At the HSE06 with spin-orbit coupling where it matters, over all directions level, Si6As8Se3 in P31m (carriers: electrons) shows an electron effective mass m* of 0.35 m_e. At the r²SCAN level, Cs$_2$GePb in Ibca shows a theoretical band-gap energy of 0.82 eV. According to r2SCAN+U, CrO$_8$RbV$_3$ in Cm has a rigidity modulus of 67 GPa and an E of 176 GPa. According to r2SCAN+rVV10, a (110)-oriented surface of BiI$_3$PbTe in P$\bar{4}$m2 has a surface formation energy of 0.23 J/m^2. According to r²SCAN, Br$_2$Na$_4$Te in Cmmm has a mean atomic volume of 35.7 A^3/atom. At the r²SCAN level, scandium tantalate (ScTaO$_4$) in P2$_1$/c shows a B$_0$ of 213 GPa. According to HSE06, MgS2 in Pa-3 has a theoretical direct band gap of 3.82 eV, a ρ of 2.59 g cm⁻³ and an energy relative to competing phases of 8 meV per atom. At the r²SCAN level, Ni2MnSeS2 in P63/mmc shows a mean atomic volume of 15.7 A^3/atom. According to HSE06+D3, As$_2$In$_2$Sr in P6$_3$/mmc has an E$_{form}$ of -0.74 eV atom⁻¹. According to PBEsol, a (110)-oriented surface of HMo$_3$V$_2$ in I$\bar{4}$m2 has a surface formation energy of 3.00 J/m^2. According to r²SCAN, Al2Ti2TaNbO12 in Cm has a mean atomic volume of 10.3 A^3/atom. According to r²SCAN, H$_3$Li$_2$Rh in Cmmm has an E$_{form}$ of -0.37 eV atom⁻¹. According to HSE06, AsCaCo$_6$Hf$_6$PtSb$_7$Ti in R3m has a theoretical direct band gap of 1.37 eV. At the DD-r2SCANH with spin-orbit coupling level, bismuth pyrotitanate (Bi$_2$Ti$_2$O$_7$) in Ima2 shows a theoretical band-gap energy of 3.77 eV. When Bi2Ti2O7 (pyrochlore, Fd-3m) is measured, the band gap is 2.8 eV (approximate). According to r²SCAN, tetragonal BaC2 in I4/mmm has a net magnetization of 0.00 μ_B/atom. At the r2SCAN+rVV10 level, the (051) surface of Bi2As in Imma shows a work function of 4.02 eV. At the r²SCAN level, TaCrGe in P-62m shows a mean atomic volume of 15.2 A^3/atom. According to r2SCAN+rVV10, BaF$_4$Sb$_4$Se$_8$Sr$_3$ in P1 has a ρ of 5.15 g cm⁻³, an energy relative to competing phases of 13 meV per atom and an energy of cohesion of 4.14 eV atom⁻¹. At the HSE06 level, Cd$_2$InNaS$_4$ in I$\bar{4}$2m shows a theoretical band-gap energy of 2.52 eV. According to G₀W₀@r2SCAN, CdHgZn in Fmmm has a G0W0 quasiparticle lifetime of electrons 2 eV above the Fermi level of 14.1 fs, an electron IMFP at 2 eV (G0W0) of 18.0 nm, an electron IMFP at 5 eV (G0W0) of 4.0 nm, a τ$_h$ at 2 eV (G₀W₀) of 11.8 fs and a G0W0 hole inelastic mean free path at 2 eV of 14.4 nm. According to r2SCAN+rVV10, a (021)-oriented surface of As$_2$PtSr$_2$ in Cmc2$_1$ (remark: may be polar) has a surface formation energy of 1.07 J/m^2. At the r2SCANh level, Au$_2$CdCs$_2$P$_2$ in C2/m shows a static k value of 7.6. At the r²SCAN level, ClO$_2$Y$_3$ in P6$_3$/mmc shows a B$_0$ of 83 GPa. According to r2SCAN+rVV10, ThZrSe6 in Pm has a net magnetization of 0.00 μ_B/atom. At the HSE06 level, In$_2$O$_9$RhVZn$_2$ in C222$_1$ shows a theoretical direct band gap of 2.67 eV, a ρ of 6.42 g cm⁻³ and an energy relative to competing phases of 37 meV per atom. At the r2SCAN+rVV10 level, the (001) surface of Cd4AsP3 in P21 shows a surface formation energy of 0.72 J/m^2. At the r2SCAN+DMFT at 600 K with no U on the anions level, Nb$_2$O$_6$Ti in P321 shows a DMFT optical conductivity integrated up to 0.5 eV, normalized to the band-structure value of 82 %, a visible light transmittance of a 10 nm metal film (DMFT) of 89 %, an α$_{sol}$ (flat surface, DMFT) of 66 %, an α(5000 nm) from DMFT of 23.3 per μm, a R(5000 nm) from DMFT of 82 % and an energy gap of the paramagnetic phase in the DMFT optical-response calculation of 0.0 eV. At the r2SCAN+rVV10 level, BiO$_2$Rb in Pbcn shows a net magnetization of 0.00 μ_B/atom. At the BSE on r2SCAN level, F$_5$IO in I4 shows an O K-edge linear dichroism of 10.14 Mb and an E$_{CBM}$ − E$_{peak}$ for the first O K-edge XANES peak (BSE) of 5.1 eV. At the r²SCAN level, H$_9$Li$_2$Ni$_6$Rh in Immm shows an E$_{form}$ of -0.13 eV atom⁻¹. At the r2SCAN+U level, MoO$_6$Sb$_2$ in Fmm2 shows an E$_{form}$ of -1.69 eV atom⁻¹. According to r²SCAN, TiSe in R-3m has an E$_{form}$ of -1.24 eV atom⁻¹. As measured, TiSe (phase not stated) has a formation enthalpy of -222 kJ/mol (298.15 K, provisional value, uncertainty 42 kJ/mol, phase homogeneity range uncertain, calorimetry).